Computed values

Calculations on Nb2O5 (Pbam) (at 10 GPa) with GLLB-SC yield a direction-averaged hole mass mh (harmonic mean) of 1.824 m_0.
With HSE06@PBE, we obtain for an ultrathin sheet of Pd1 Pt1 S2 Se2 (uniaxially strained by +1.5% along a shortest lattice vector) a calculated bandgap energy of 2.06 eV.
With GGA-PBEsol, we obtain for cubic zirconium disulphide (ZrS2) (Fm-3m) (remark: doubtful) a D(E) averaged from about 0.2 eV below to about 0.2 eV above EF of 0.199 states/eV per atom.
With LDA, we obtain for trigonal Lu1 O3 Y1 (P3m1) a calculated smallest direct gap of 4.032 eV.
With SevenNet-l3i5 (machine-learned potential), we obtain for monoclinic ordered PdSi0.25Ge0.75 (Pm) a min. optical phonon freq. at Γ (imag. as negative) of 62.97 cm^-1.
With GGA-PBE, we obtain for rhombohedral Ga2 In1 N3 (R3) ((0001) plane strained biaxially by +2.4%) a direction-averaged hole mass mh (harmonic mean) of 0.204 m_0, an E_strain of 13.88 meV atom⁻¹ and an average in-plane normal stress (+ tensile, − compressive) of 6.926 GPa.
Calculations on orthorhombic Lu1 O6 Rb1 Ti2 (Amm2) with GGA-PBEsol yield an electron effective mass m* of 2.77 m_0.
With GGA-PBEsol, we obtain for β-trigermanium tetranitride (P63/m before relaxation) a calculated smallest direct gap of 2.134 eV.
Calculations on hexagonal Co5 Ge3 Ni2 Si1 (P-6m2) (at 3 GPa) with r²SCAN yield a D(E) averaged from about 0.4 eV below to about 0.4 eV above EF of 0.646 states/eV per atom, a spin polarisation near the Fermi level of -29.47 % and a largest on-site spin moment of 1.236 μ_B.
Calculations on PdCoNi2 (F-43m) with r²SCAN yield a D(E) averaged from about 0.2 eV below to about 0.2 eV above EF of 0.826 states/eV per atom, an average Fermi velocity of 3.521 10⁵ m/s, a spin polarisation near the Fermi level of -73.00 % and a largest on-site spin moment of 2.156 μ_B.
Calculations on tetragonal Al12 Cr1 Mo1 Ti2 (P4/mmm) with PET-OMat-S (machine-learned potential) yield a formation enthalpy of -0.31 eV atom⁻¹.
With GGA-PBEsol, we obtain for trigonal Mo1 Nb1 S4 (P-3m1) (remark: doubtful) a D(E) averaged from about 0.4 eV below to about 0.4 eV above EF of 0.351 states/eV per atom.
With SevenNet-0 (machine-learned potential), we obtain for tetragonal Cr1 Ni3 Se4 Tl2 (P-4m2) (-0.5% [001] uniaxial strain) (remark: doubtful: it relaxed to a cell whose proportions differ from the given one's by over 8%) a volume per atom of 20.5 Å^3/atom.
Calculations on Mn2NiGaN (P4/mmm) with r²SCAN yield a D(E) averaged from about 0.2 eV below to about 0.2 eV above EF of 0.635 states/eV per atom, a spin polarisation near the Fermi level of -16.97 % and a largest on-site spin moment of 2.837 μ_B.
With r2SCAN+rVV10, we obtain for a sheet of W2TaS5Se a D(E) averaged from about 0.2 eV below to about 0.2 eV above EF of 0.306 states/eV per atom.
With PET-OMat-S (machine-learned potential), we obtain for hexagonal S1 Se2 Y2 (P-6m2) a Hill-averaged shear modulus GH of 16.19 GPa, a Hill-averaged Young's modulus of 44.29 GPa, a C11 of 89.07 GPa, a C12 of 69.44 GPa, a C13 of 12.74 GPa and a C33 of 136.3 GPa.